First-principles data

[PBEsol ΔSCF on r2SCAN+rVV10 geometries] pristine W(110), C atom (in C6H15NSi; bonded to 2 H and C, and to 2 W of the surface) of reacted SiH3(NiPr2) (split into C6H16NSi (on W) and H (on W)), θ = 0.88 nm⁻² (remark: its lab check passed, but had no case like this; other products may be lower): core-level C 1s binding energy (from the Fermi level, calibrated to one measured line) = 284.10 eV
[r2SCAN-D4/SMD//B3LYP-D4] the aqueous cleavage of the Mo-O bond of MoO2(OH)-OMoO2OH (a cluster model of MoO3) by two HF, 3 further explicit waters, etchant at 1 mol/L, its parts already together, a path on which the metal first binds the new group (remark: this method missed its lab check; in ωB97M-V/SMD it lies below a neighboring minimum, so is no barrier from that side; includes the metal's uptake of water; the metal may hold too few waters; forms with a further bridge, which can be much lower, were left out): Gibbs energy of the fourth transition state relative to the separated reactants (Mo-O breaks, 25 °C) = -3.1 kJ/mol
[ωB97M-V/SMD//B3LYP-D4] third transition state for Si–N bond cleavage by aqueous OH⁻ in the silicon nitride cluster model Si(NH2)2F-NHSiH3, 2 further explicit waters, etchant at 1 mol/L, associative path; at this point: Si-N breaks and H transfer: Si-N Wiberg bond order (bond to the leaving group) = 0.21, intrinsic atomic orbital charge on the central Si = 1.82 e, intrinsic atomic orbital charge on the leaving N = -0.97 e
[RPBE//rev-vdW-DF2] CH3CH* → CH3C* + H* on Al/Co-terminated CoAl(110) (remark: not checked against measurements): reaction energy (each species adsorbed separately) = -0.77 eV